With PBEsol, we obtain for MnFe2 [Cmcm] an elastic Debye temperature of 663.7 K.
Calculations on AuAgBr6 [P312] with PBEsol yield a formation energy of -0.22 eV per atom.
Calculations on Co4Ta3Ge4 [Immm] with BEEF-vdW yield a formation energy of -0.24 eV per atom.
With PBEsol, we obtain for VCu3Se2Te2 [Cmm2] (ordered Cmm2 structure) a volume of 22.8 Å³ per atom.
With PBEsol, we obtain for AgNa2Cl3 [P-3m1] a volume of 21.3 Å³ per atom.
Calculations on KPbF3 [Pm-3m] with PBEsol yield a density of 4.672 g/cm³, a mean distance to the nearest neighbour of 2.577 Å, a lattice constant a of 4.759 Å and a mean distance from the Pb site to its 6 nearest neighbours of 2.380 Å.
Calculations on NiMn2Cr [Fm-3m] with PBEsol+SOC (remark: doubtful) yield a net magnetic moment of 1.15 μB per atom.
With LDA, we obtain for an atomically thin sheet of Nb2S3Te (uniaxially strained by -0.8% along a shortest lattice vector) a density of states within about 0.2 eV of the Fermi level of 0.790 states/eV per atom, an energy relative to the unstrained cell of 0.339 meV/atom and a uniaxial stress, positive in tension of -0.551 N/m.
Calculations on VSnF5 [Immm] (alternating spin-up and spin-down (001) planes) with PBEsol yield a volume of 16.0 Å³ per atom.
Calculations on GaY4Mg3 [P4/mmm] with r2SCAN-L yield a volume of 25.8 Å³ per atom.
With PBEsol, we obtain for AuPd5 [P4/mmm] (remark: without LO-TO splitting) a highest zone-center phonon frequency of 221 cm⁻¹.
Calculations on KCs3O8 [C2] with SevenNet-l3i5 (machine-learned potential) yield a bulk modulus of 15 GPa.